We ran r2SCAN on the bound C–vacancy pair, with the vacancy on the Ti site, in titanium diboride (P6/mmm) (3-fold B-coordinated C, matrix B moved away from the lattice positions) and found that its vibrational energy ħω of C in the fixed host (lowest of three modes) is 60 meV, its vibrational energy ħω of C in the fixed host (middle of three modes) is 83 meV and its vibrational energy ħω of C in the fixed host (highest of three modes) is 89 meV.

We ran r2SCAN on a C interstitial defect in hafnium diboride (P6/mmm) (energetically preferred site, C with 2 neighboring B) and found that its vibrational energy ħω of C in the fixed host (lowest of three modes) is 61 meV, its vibrational energy ħω of C in the fixed host (middle of three modes) is 61 meV and its vibrational energy ħω of C in the fixed host (highest of three modes) is 181 meV.